{"compound": "amorphous HfO2 with 6.7 F per nm²", "system": "N atom (bonded to 2 H and N, and to Hf of the surface; one of 2 alike) of intact adsorbed N2H4, coverage 0.84 per nm²", "method": "r²SCAN on r²SCAN+rVV10 geometries", "remark": "one small patch, and a learned potential made the glass; the surface is metastable, as it has a lower form; a bond of the surface opens", "Bader charge on N in the ground state [e]": -0.84, "atoms-in-molecules (AIM) charge on N with the core vacancy present and its charge counted [e]": -0.96, "extra electrons in the adsorbate's Bader volumes with the core hole relative to the ground state (overestimate of charge transfer)": 0.20}
{"compound": "bare Cu(111) surface", "system": "N atom (bonded to 2 C and Ti, and to Cu of the surface; one of 2 alike) of intact adsorbed Ti(NMe2)4, θ = 0.67 nm⁻²", "method": "r²SCAN on r²SCAN+rVV10 geometries", "Bader charge on N in the ground state [e]": -1.22, "atoms-in-molecules (AIM) charge on N with the core vacancy present and its charge counted [e]": -1.19, "extra electrons in the adsorbate's Bader volumes with the core hole relative to the ground state (overestimate of charge transfer)": 0.54}
{"compound": "h-BN", "space_group": "P63/mmc", "system": "pair made of a nitrogen antisite on the boron site and nitrogen-site oxygen (N_B–O_N), +1 charge state, lattice parameters fixed at experimental values", "method": "r2SCAN meta-GGA", "atoms-in-molecules (AIM) charge of one nitrogen atom 1.1 Å from the defect's center [e]": 0.05, "mean Bader charge on 2 B atoms at 1.9 Å from the defect centre [e]": 2.27, "mean Bader charge on 2 N atoms at 2.0 Å from the defect centre [e]": -1.22, "mean Bader charge on 2 N atoms at 2.5 Å from the defect centre [e]": -2.20, "atoms-in-molecules (AIM) charge of one boron atom 2.5 Å from the defect's center [e]": 2.21, "atoms-in-molecules (AIM) charge of one boron atom 2.6 Å from the defect's center [e]": 2.21}
{"compound": "Si(100)-(2×1) with one OH and one H coadsorbed on each dimer in a non-alternating arrangement along the row", "system": "N atom (in a molecule with no bond to the surface; bonded to H and 2 Si; accepting an H bond from O, donating an H bond to O) of intact adsorbed SiMe3(NHSiMe3), θ = 0.85 nm⁻²", "method": "r²SCAN on r²SCAN+rVV10 geometries", "remark": "the surface is metastable, as it has a lower form", "Bader charge on N in the ground state [e]": -1.97, "atoms-in-molecules (AIM) charge on N with the core vacancy present and its charge counted [e]": -1.55, "extra electrons in the adsorbate's Bader volumes with the core hole relative to the ground state (overestimate of charge transfer)": 0.10}
{"compound": "wurtzite AlN", "space_group": "P63mc", "system": "pair made of aluminum-site yttrium and a missing nitrogen atom (Y_Al–v_N), charge +1, atom: N with 3 Al at 1.87 Å and 1 Y at 2.19 Å, 2.2 Å from the defect", "method": "r2SCAN meta-GGA", "remark": "leaves out electrons in basins with no nucleus", "ground-state Bader charge of N [e]": -2.28, "defect-induced change in the Bader charge on nitrogen [e]": 0.12}
{"compound": "bare Mo(110) surface", "system": "N atom (bonded to 2 C and Mo, and to Mo of the surface; one of 2 alike) of intact adsorbed Mo(NtBu)2(NMe2)2, θ = 0.65 nm⁻²", "method": "r²SCAN on r²SCAN+rVV10 geometries", "remark": "at best metastable, as a reacted form is lower", "Bader charge on N in the ground state [e]": -1.24, "atoms-in-molecules (AIM) charge on N with the core vacancy present and its charge counted [e]": -1.20, "extra electrons in the adsorbate's Bader volumes with the core hole relative to the ground state (overestimate of charge transfer)": 0.69}
{"compound": "wurtzite GaN", "system": "pair made of gallium-site indium and gallium-site zinc (In_Ga–Zn_Ga), charge state -1", "method": "r2SCAN meta-GGA", "atoms-in-molecules (AIM) charge of one nitrogen atom 3.4 Å from the defect's center [e]": -1.61, "mean Bader charge on 2 Ga atoms at 3.5 Å from the defect centre [e]": 1.61, "atoms-in-molecules (AIM) charge of one gallium atom 4.0 Å from the defect's center [e]": 1.62, "mean Bader charge on 2 Ga atoms at 4.2 Å from the defect centre [e]": 1.61, "atoms-in-molecules (AIM) charge of one gallium atom 4.5 Å from the defect's center [e]": 1.61, "atoms-in-molecules (AIM) charge of one gallium atom 4.6 Å from the defect's center [e]": 1.61}
{"compound": "A-type La2O3", "system": "pair made of oxygen-site nitrogen and lanthanum-site zirconium (N_O–Zr_La), charge 0, on the O site with 4 La at 2.37 to 2.45 Å, atom: N with 1 Zr at 1.97 Å and 3 La at 2.39 Å, part of the defect", "method": "r2SCAN meta-GGA", "ground-state Bader charge of N [e]": -1.64}